With rev-vdW-DF2//r²SCAN+rVV10, we obtain for pyridine adsorbed on α-cristobalite SiO2(101) with 4.9 Si-CH3 per nm² (molecularly adsorbed at 0.61 per nm²) (remark: not checked against measurements) an adsorption energy E_ads (negative = exothermic) of -0.32 eV.

With ωB97M-V without VV10//ωB97X-D3(BJ), we obtain for gaseous SnCl3(O2CH) (name: trichloro(formato)tin) (remark: not checked against measurements) a mean static electronic polarizability volume α′ of 14.1 Å^3.

With LAK on r²SCAN geometries, we obtain for an In atom (bonded to 6 O; 3.78 Å from the defect) at an O vacancy (charge 0; the missing O was bonded to 1 Ga and 3 Zn; nearest metals Zn at 1.5 Å, Zn at 1.6 Å, Zn at 1.9 Å, Ga at 2.6 Å and Zn at 3.1 Å) in amorphous In-Ga-Zn oxide (In:Ga:Zn = 1:3:6) (remark: such values missed their lab check, which had only other elements; a learned potential made the glass; includes a lasting rearrangement of the glass) a ¹¹⁵In quadrupolar coupling constant C_Q of -126 MHz.

With harmonic transition-state theory on optB88-vdW//rev-vdW-DF2, we obtain for the reaction RhF6* + BH2* → RhF5* + BH2F* on Rh(111) (remark: the same calculation in rev-vdW-DF2 missed its lab check on barriers; further bonds break past the saddle) a log10 k_fwd (s⁻¹ per site, unit coverages) at 200 °C of 9.0, a log10 k_fwd (s⁻¹ per site, unit coverages) at 300 °C of 9.7, a log10 k_fwd (s⁻¹ per site, unit coverages) at 400 °C of 10.2 and a log10(k_rev/s⁻¹) at 300 °C, per site at unit coverages of 1.4.

Calculations on the etch step *RuCl3 + *Cl → RuCl4(g) (the Ru is an adatom, and takes Cl from the terrace) on Ru(0001) with 6.0 Cl/nm² on the terrace (simulation cell with a 1.01 nm² cross-section parallel to the surface) with RPBE//r²SCAN+rVV10 (remark: not checked against measurements; a structure isn't fully relaxed; the open-shell product is less sure) yield an overall barrier including desorption (largest rise from any state to a later one) of 2.40 eV.

With ωB97M-V/SMD//B3LYP-D4 with no outer waters, we obtain for aqueous [Bi(C3H4N2)(OH)(H2O)5]²⁺ (distorted pentagonal bipyramidal, singlet, ligand bound by 1 ring N, protonated at ring N; ligand, in any protonation state: imidazole) a highest occupied orbital eigenvalue εH of -9.495 eV, a lowest virtual orbital energy εL (possibly a diffuse state) of 0.511 eV, a solvation energy from a continuum solvent model of -866.5 kJ/mol and an electric dipole moment μ (centre-of-mass origin) of 12.78 D.

With ωB97M-V/SMD//B3LYP-D4 with no outer waters, we obtain for the aqueous conversion of [CrO2(O2)(OH)]⁻ (roughly trigonal bipyramidal, singlet, ligand bound by 2 O) to [CrO3(HO2)]⁻ (tetrahedral, singlet, ligand bound by 1 O, protonated at O) (balanced by liquid water; ligand, in any protonation state: peroxide) (remark: not checked against measurements) a standard Gibbs energy change at 25 °C of 9.8 kJ/mol.

With r²SCAN, we obtain for the complex formed by the oxygen self-interstitial and a gallium atom occupying an indium lattice site in bixbyite In₂O₃ (space group Ia3̄, cubic) (charge +2, C1 symmetry, atom: the defect's O, with 2 O and 1 Ga as neighbours) an on-site force constant along the stiffest axis (all other atoms fixed) of 29.9 eV/Å², an intermediate principal value of the onsite force-constant tensor Φii (all other atoms clamped) of 15.9 eV/Å² and an on-site IFC (softest axis, other atoms fixed) of 9.18 eV/Å².

Calculations on magnesium at a substitutional site in Si-I (charge -1, spin 1/2, about C3v symmetry, nucleus: Si with 4 Si at 2.34 to 2.36 Å, 6.17 Å from the atom with the most spin, mean of 3 alike) with DD-PBE0 on HSE06 geometries (remark: the isotropic part lacks core polarization) yield an isotropic HFCC of ²⁹Si of -4.41 MHz and a b(²⁹Si) (A∥ = a + 2b) of -2.62 MHz.

Calculations on a boron interstitial defect in ZrSi₂ (space group Cmcm, orthorhombic) with RPBE + defect scattering theory (remark: not checked against measurements) yield a direction-averaged residual resistivity per atomic percent in the dilute limit of 33.9 μΩ cm per at.%.

With DD-PBE0, we obtain for F on O's site in amorphous InGaZnO4 (cooled at 270 K/ps) (at an O site originally bonded to Zn at 1.89 Å, Zn at 1.95 Å, Zn at 2.10 Å, In at 2.17 Å) (remark: a learned potential made the glass; not checked against measurements; one site in one model) a V_O filling energy per ½F₂ (charge 0 vacant, +1 occupied, εF at the CBM, negative if energy is released) of -3.46 eV and a V_O filling energy per ½F₂ (charge +2 vacant, +1 occupied, εF at the CBM, negative if energy is released) of -4.84 eV.

With r²SCAN+rVV10, we obtain for a C atom (bonded to H and 2 C) of intact adsorbed hexafluoroacetylacetone (enol) on bare monoclinic-phase HfO₂ (1̄11) substrate (adsorption density 0.76 nm⁻²) (remark: at best metastable, as a reacted form is lower) a bonded C–H distance of 1.08 Å, a C-C bond length (min) of 1.35 Å, a longest C–C bond length of 1.49 Å and a perpendicular height above the outermost heavy atom of the adsorbate-free substrate of 2.0 Å.

With HSE, we obtain for a hydrogen atom occupying a fluorine lattice site in trigonal YOF (remark: a charge may not be stable; the carriers may be the host's own; the host's gap may be too narrow) a (0/-) thermodynamic transition level above the valence band edge of 6.16 eV, a (0/-) thermodynamic transition level below the conduction band edge of 0.47 eV, a (-/2-) thermodynamic transition level above the valence band edge of 6.30 eV and a (-/2-) thermodynamic transition level below the conduction band edge of 0.32 eV.

Calculations on the gas-phase dissociative electron attachment e⁻ + FeBr2(CO) → FeBr(CO) + Br⁻ with r²SCAN-D4//ωB97X-D3(BJ) (remark: not checked against measurements) yield a 0 K thermochemical limit for the reaction of -0.53 eV.

With ωB97M-V//ωB97X-D3(BJ), we obtain for gaseous ZrMe(OMe) (name: methoxo(methyl)zirconium) a Zr 5s character of the excess-electron orbital in the relaxed anion of 63 %, a Zr 4d character of the excess-electron orbital in the relaxed anion of 24 %, a proportion of the additional electron's orbital in the relaxed negative ion not described by the free atoms' occupied shells of 11 % and an RMS radius of the excess-electron orbital in the relaxed anion of 2.7 Å.

Calculations on a sodium interstitial defect in cubic CeO₂ (chemical potentials referenced to the elemental phases) with r²SCAN with HSE06 band edges (remark: a lower state may be missing; not checked against measurements) yield a defect formation energy E^f for a mid-gap Fermi level of -0.40 eV and a lowest-formation-energy charge state at midgap of 1 e.

Calculations on a single Cr adatom on free-standing monolayer h-BN containing a B monovacancy with its 3 edge atoms substituted by O with HSE06+rVV10 on r²SCAN+rVV10 geometries (remark: not checked against measurements; assumes that the spin changes freely) yield a through-sheet diffusion barrier from where the atom lands of 2.59 eV.

With LC-ωPBE-D3(BJ)/SMD//B3LYP-D4 with no outer waters, we obtain for the binding of the C₅H₇O₂⁻ anion to [Al(C₅H₇O₂)(H₂O)₄]²⁺ yielding [Al(C₅H₇O₂)₂(H₂O)₂]⁺ + 2 H₂O in water (ligand, in any protonation state: acetylacetonate) (remark: the same calculation in ωB97M-V/SMD missed its lab check; the method's mean absolute error on like measurements is 8.8 log units) a log K for binding at 25 °C of 21.4.

Calculations on gaseous InMe3(SMe2)⁻ (doublet, in loosely held pieces, anion of: (dimethyl sulfide)trimethylindium) with ωB97X-D3(BJ) (remark: the ion is at best metastable) yield a shortest In–C distance of 2.234 Å and an interatomic distance d(In-S) of 5.035 Å.

Calculations on O in place of one Sc atom 0.2 Å below the Al/Sc-terminated Al3Sc(111) surface (O relaxes off the site) with BEEF-vdW on rescaled rev-vdW-DF2 geometries (remark: the same calculation in rev-vdW-DF2 missed its lab check on pure metals; metastable, as a structure with a displaced host atom lies lower) yield a substitution energy ΔE_sub (O reservoir: H₂O gas minus H₂, Sc reservoir: solid Sc) of 0.60 eV and a segregation energy relative to the equivalent site 4.9 Å below the surface (negative if this site is favored) of -1.32 eV.

Calculations on Si(CH₃)₃ adsorbed on the Co(0001) surface with rev-vdW-DF2 (remark: this method missed its lab check) yield a ΔEf (vs. CH₄(g), SiH₄(g), H₂(g)) of -0.18 eV.

Calculations on the reaction Si-O + HF → Si-F + H-O of one molecule with one Si-O bond in Si₂N₂O glass (single site chosen for a low-energy transition state: bond length 1.62 Å, Si under attack with 2 O and 2 N neighbors, departing O with 2 Si neighbors and a bond angle of 94°) with r²SCAN+rVV10 (remark: a learned potential made the glass) yield a calculated electronic gap of the cell at k = 0 before the gas molecule enters of 3.60 eV.

With scalar-relativistic Hartree-Fock, we obtain for an isolated pair of neutral H and Mo atoms (lowest electronic state found, relative to the separate atoms) (remark: not checked against measurements) a V(r = 0.05 Å) of 8006.4 eV, a V(r = 0.07 Å) of 5012.8 eV, a V(r = 0.1 Å) of 2935.9 eV, a V(r = 0.125 Å) of 2038.1 eV, a V(r = 0.15 Å) of 1479.7 eV and a V(r = 0.2 Å) of 863.0 eV.

With r²SCAN, we obtain for a Zn atom (bonded to 3 O at 1.81 to 1.92 Å) in amorphous gallium zinc oxide with an atomic Ga:Zn ratio of 1:2 (defect-free, melt-quenched sample 1) (remark: such values missed their lab check; a learned potential made the glass) a ⁶⁷Zn quadrupole coupling C_Q (eQV_zz/h) of 54.6 MHz and a ηQ of 0.57.